DFT results

When tetragonal LaAgGa2Al4 in P4/mmm, no. 123 is calculated with r²SCAN, the volume is 19.6 Å³/atom.
We ran r²SCAN on Hf2NbGe6 in C222 and found that its volume is 17.1 Å³/atom.
We ran r2SCAN+rVV10 on triclinic C10H14DyN3O10 in P-1, no. 2 and found that its volume is 9.9 Å³/atom.
When rhombohedral LaIr12B6 in R-3m, no. 166 is calculated with r²SCAN, the volume is 13.0 Å³/atom.